initially clean Si(100)-p(2×2) (asymmetric dimers) with 5.1 H/nm² added, recoil ejection of H from the surface, topmost H, bonded to 1 surface Si atom, initial velocity along the outward normal, 1.18 nm² supercell, T = 0 K
functional: r2SCAN
remark: this method missed its lab check on differences between elements' cohesive energies
frozen-atom removal energy (to take neutral H far away with every atom frozen): 3.51 eV

reconstructed bare monoclinic HfO2(001) with O then replaced by 2 F at 2.8 per nm², recoil ejection of HfF from the surface, HfF (bridging ligands included) kicked normal to and out of the surface, 4 Hf-O, 1 Hf-F and 1 F-Hf bonds to the surface, Hf lying 1.21 Å below the top atom, 1.06 nm² lateral cell, 0 K
functional: HSE06 on r²SCAN geometries
remark: not checked against measurements
frozen-atom removal energy (to take neutral HfF far away with every atom frozen): 19.91 eV